Computed values

r²SCAN predicts that Na2Nb2Se3S (P3m1) has a hole mass (in the ab plane) of 0.83 m_e and a hole mass (along c) of 0.57 m_e.